Simulation summary

Crystal & Symmetry & Case & Functional & Remark & Result \\
\hline
unsupported (111) nanosheet comprising 2 cationic layers of orthorhombic Pca21-Hf$_{0.5}$Zr$_{0.5}$O$_{2}$ & - & polar direction c, Hf/Zr/Hf/Zr plane sequence, 1×2 slab cell, O²⁻ addition (positive face) and removal (negative face), 1 of each per 91 Å² cell & r²SCAN+rVV10 & not checked against measurements; it may have no barrier to the lower form; only metastable & surface energy (mean of both faces) 1.76 J/m^2; excess energy over the monoclinic bulk crystal (space group P21/c) 1283.8 meV per cation; energy change relative to the bare film per pair of surface charges added (negative = favorable) 2.586 eV; excess energy over the most stable geometry identified for the same slab 178 meV per cation; electron potential energy in vacuum outside the positive polar surface minus that outside the negative one 0.41 eV; ionisation energy change ΔIE from the bare film (bulk band-edge reference, two-face average) -0.09 eV \\
c-ZrO$_{2}$ (100) slab in vacuum (Fm-3m, 6 cation layers) & - & clean surface, symmetry-constrained & one-shot HSE06 on r²SCAN+rVV10 orbitals and geometries & not checked against measurements; keeps its phase only while its symmetry is held & surface energy (mean of both faces) 2.28 J/m^2; excess energy over the monoclinic bulk crystal (space group P21/c) 785.3 meV per cation \\
substrate-free (010) film of beta-Ga$_{2}$O$_{3}$ (C2/m) made up of 10 cationic layers & - & indexed with a = 12.2 Å, b = 3.0 Å, c = 5.8 Å, 3 × (O → 2 F) per 69 Å² surface cell on each side & PBEsol on r²SCAN+rVV10 geometries & not checked against measurements & surface energy (mean of both faces, relative to the crystal and free HF and H2O at 0 K) 0.24 J/m^2; energy relative to the bulk β (C2/m) phase and free HF and H2O at 0 K 51.1 meV per cation; reaction energy ΔE$_{r}$ of the pristine film with HF, releasing H$_{2}$O, per O replaced by 2 F (negative if favourable) -1.618 eV; absolute electrostatic potential energy difference between the vacuum regions on either side of the slab 0.00 eV \\
free-standing (110) slab of monoclinic (P21/c) HfO$_{2}$ with 3 cation layers & - & clean surface & r²SCAN on r²SCAN+rVV10 geometries & not checked against measurements; it may have no barrier to the lower form; only metastable & surface energy (mean of both faces) 1.99 J/m^2; excess energy over the monoclinic bulk crystal (space group P21/c) 1571.2 meV per cation; absolute electrostatic potential energy difference between the vacuum regions on either side of the slab 0.11 eV \\
a free-standing (001) film of 9 cation layers cut from rutile (P42/mnm) GeO2 & - & bare & one-shot HSE06 on r²SCAN+rVV10 orbitals and geometries & not checked against measurements & surface energy (mean of both faces) 2.20 J/m^2; excess energy over the rutile-type (P42/mnm) bulk crystal 592.4 meV per cation \\
substrate-free ultrathin film of anatase-type TiO$_{2}$ (parent space group I41/amd, (001) orientation, 6 cation layers) & - & clean surface & LDA on r²SCAN+rVV10 geometries & not checked against measurements & surface energy (mean of both faces) 1.33 J/m^2; absolute electrostatic potential energy difference between the vacuum regions on either side of the slab 0.00 eV \\
TiSi (titanium monosilicide) & Pnma, #62 & (011) slab, outer planes as cut: Ti2/Ti2/Si2/Si2 at depths of 0.0/0.7/1.5/2.1 Å, axes: 6.5 × 3.6 × 5.0 Å & r²SCAN+rVV10//rev-vdW-DF2 & not checked against measurements & surface energy (at mid-range chemical potentials) 3.32 J/m^2 \\
Mo5Si3 & I4/mcm & (101) surface, outer planes as cut: Mo/Si/Mo/MoSi at depths of 0.0/0.4/0.6/0.8 Å, axes: 9.7 × 9.7 × 4.9 Å & r²SCAN+rVV10//rev-vdW-DF2 & not checked against measurements & surface energy 2.75 J/m^2 \\
(001) slab in vacuum with 6 cation layers cleaved from bulk θ-Al$_{2}$O$_{3}$ (space group C2/m) & - & indexed on a 11.8 × 2.9 × 5.6 Å cell, 2×1 cell, with 1 × (O added as a peroxide) on each face per 34 Å² cell & PBEsol on r²SCAN+rVV10 geometries & not checked against measurements & surface energy (mean of both faces, relative to the crystal and free O2 at 0 K) 1.60 J/m^2; excess energy over the bulk corundum-type α phase (space group R-3c) and isolated O$_{2}$ at 0 K 380.0 meV per cation; energy of the crystal that it was cut from relative to the bulk α (corundum, R-3c) phase 94.7 meV per cation; energy change on O$_{2}$ uptake by the bare film to form peroxide, per oxygen atom added (negative if favored) -1.595 eV; absolute electrostatic potential energy difference between the vacuum regions on either side of the slab 0.00 eV \\
NiSi$_{2}$ (nickel disilicide) & Fm-3m, #225 & (210) slab, outer planes as cut: Si2/Ni/Si2/Ni at depths of 0.0/0.6/1.2/1.8 Å & rev-vdW-DF2 & not checked against measurements; in this method the crystal is unstable against its neighbouring phases & surface energy (at mid-range chemical potentials) 1.36 J/m^2; surface energy (Si-poor limit) 1.36 J/m^2; surface energy (Si-rich limit) 1.36 J/m^2 \\
Rh2Si & Pnma & (101) surface, outer planes as cut: Rh/Si/Si/Rh at depths of 0.0/0.2/1.3/1.5 Å, axes: 5.5 × 3.9 × 7.4 Å & r²SCAN+rVV10//rev-vdW-DF2 & not checked against measurements & surface energy (at mid-range chemical potentials) 2.77 J/m^2 \\
NiSi (nickel monosilicide) & Pnma, #62 & (011) slab, outer planes as cut: Ni2/Si2/Si2/Ni2 at depths of 0.0/0.8/1.7/2.5 Å, axes: 5.2 × 3.4 × 5.6 Å & optB88-vdW//rev-vdW-DF2 & not checked against measurements & surface energy 2.39 J/m^2 \\